Compound	Space group	Case	Theory	Remark	Result
BiInSb₆Te₁₂	#1	Sn at the Sb position (site 4 of 6), substituted fraction x = 1/12	r2SCAN+D3(BJ)	-	substitutional energy -0.16 eV
HfTa2Nb2	R-3m	(0001) surface, 9.5 Å film	BEEF-vdW	-	E_vac − E_F 4.22 eV
Ba2Sr7	P-3m1	(10-11) surface, 10.5 Å film	HISS	doubtful: it includes the strain energy of another functional's geometry	specific surface energy 0.34 J m⁻²
Ge₅Si₃	#6	neutral Si vacancy defect (site 2 of 3), supercell size: 32 atoms, chemical potential limit: Ge-rich	HSE06	doubtful: it includes the strain energy of another functional's geometry	formation energy 3.47 eV